First-principles data

Within DFT-HSE06, Y₂BeO₄ in Pnma is found to have a theoretical direct gap E_g^dir of 5.77 eV.